cubic CaSrAgGa intermetallic (F$\bar{4}$3m, #216) by PET-OMAD-S (machine-learned potential) → volume 26 Å3/atom